DFT results

tetragonal TcW3Si8 [#123] | DFT (r2SCAN) | calculated density: 9.10 g/cm3 | energy above the convex hull of competing phases: 29 meV per atom | E_coh per atom: 5.96 eV atom⁻¹ | density of states at the Fermi level: 0.15 per eV per atom
monoclinic Nb18BiSb10HTe31 [#8], nonmagnetic calculation | r2SCAN+rVV10 | average volume per atom: 23.7 Å3/atom
monoclinic Sr5Ge2 [#15], (311) face | DFT (r2SCAN) | work function: 2.30 eV
rhombohedral Zn2Ir2OsNi15 [#166] | DFT (r2SCAN) | heat of formation: -0.02 eV atom⁻¹
monoclinic Mg2Ag3AsO6 [#12] | DFT (r2SCAN) | magnetic moment: 0.00 μ_B/atom
cubic Zn5O2F6 [#212], ion: Mn2+ | r2SCAN+U, scaled to measurement | Eem(Mn²⁺) from r²SCAN+U: 2.51 eV
rhombohedral Ta3Y4C7 [#166] | DFT (r2SCAN) (remark: the magnetic order is undecided) | magnetic moment: 0.04 μ_B/atom
calcite-type AlBO3 [R-3c], interstitial Cl | the study of a defect (r2SCAN+rVV10, against HSE06's band edges) | defect formation energy at mid-gap under the most favorable growth conditions: 10.02 eV | E_f(Cl_i) at EF = E_VBM + Eg/2 with μ_Cl at its elemental value: 8.82 eV